Computed values

YNi<sub>2</sub>RuGa<sub>4</sub> (space group No. 166); r²SCAN; absorption of a small sphere in water (400 to 700 nm) 17 μm²/μm³; absorption of a small sphere in water (700 to 1350 nm) 5.3 μm²/μm³
CaSeO<sub>3</sub> (space group No. 14); r²SCAN; field gradient Vzz (Ca) -2.24 ×10²¹ V/m²; field gradient's asymmetry (Ca) 0.38; quadrupole coupling size (Ca) 2.21 MHz; highest NQR line (Ca) 0.465 MHz; field gradient Vzz (Se) -36.2 ×10²¹ V/m²; field gradient's asymmetry (Se) 0.03